First-principles data

| Formula | Space group | System | Theory | Result | lab value |
|---|---|---|---|---|---|
| Mg2CdZn3O6 | P3m1 | - | PBEsol | unit cell dimension a 3.296 Å; unit cell dimension c 15.98 Å | - |
| MgHgZnTe3 | P3m1 | - | PBEsol | unit cell dimension a 4.477 Å; unit cell dimension c 11.03 Å; crystallographic density Dx 5.836 g/cm³; average nearest-neighbor distance 2.720 Å; shortest interatomic distance 2.641 Å | - |
| zinc blende InSb | F-43m | - | LDA | unit cell dimension a 6.461 Å; crystallographic density Dx 5.825 g/cm³; average nearest-neighbor distance 2.798 Å; Sb–neighbour distance averaged over the 4 closest atoms 2.798 Å | a = 6.48 Å (cubic), density = 5.78 g/cm³ (cubic) |
| Sn3Ge8Si3 | Cm | - | PBE | unit cell dimension a 13.78 Å; b-axis length 4.148 Å; unit cell dimension c 12.54 Å; crystallographic density Dx 4.758 g/cm³; average nearest-neighbor distance 2.496 Å; lattice parameter β (conventional cell) 95.99 deg | - |
| ordered In0.75Ga0.25N | P3m1 | Mg-on-Ga substitution (MgGa), 1 in 4 | PBE | unit cell dimension a 3.505 Å; unit cell dimension c 11.36 Å; average of the 4 shortest interatomic distances from the doping site 2.149 Å; per-atom volume change ΔV/V0 0.586 % | - |
| Li3SbS3 | R-3 | Zn-on-Sb substitution (ZnSb), 1 in 4 | PBEsol | unit cell dimension a 6.931 Å; unit cell dimension c 18.76 Å; average of the 3 shortest interatomic distances from the doping site 2.521 Å; per-atom volume change ΔV/V0 -4.869 % | - |
| Fe3Sn | Fm-3m | - | PBEsol | unit cell dimension a 5.914 Å; crystallographic density Dx 9.191 g/cm³; average nearest-neighbor distance 2.561 Å; shortest interatomic distance 2.561 Å | - |
| LuNi2B2C | I4/mmm | Mn-on-Ni substitution (MnNi), 1 in 10 | PBE | unit cell dimension a 3.470 Å; unit cell dimension c 10.58 Å; average of the 4 shortest interatomic distances from the doping site 2.029 Å; per-atom volume change ΔV/V0 0.139 % | - |
| hcp Cd | P6_3/mmc | - | PBEsol | unit cell dimension a 2.993 Å; unit cell dimension c 5.288 Å; crystallographic density Dx 9.101 g/cm³; average nearest-neighbor distance 2.993 Å; shortest interatomic distance 2.993 Å | a = 2.979, c = 5.618 Å (distorted hcp, 299 K), density = 8.69 g/cm³ (hcp, 293 K) |
| ordered W0.75Mo0.25Se2 | P-6m2 | - | rev-vdW-DF2 | unit cell dimension a 3.302 Å; unit cell dimension c 26.15 Å | - |
| stishovite (SiO2) | P4_2/mnm | - | LDA | unit cell dimension a 4.163 Å; unit cell dimension c 2.673 Å | a = 4.179, c = 2.665 Å (stishovite, 298 K, X-ray diffraction) |
| AuIn2 | Fm-3m | Pt-on-Au substitution (PtAu), 1 in 8 | PBE | unit cell dimension a 6.660 Å; average of the 8 shortest interatomic distances from the doping site 2.819 Å; per-atom volume change ΔV/V0 -1.065 % | - |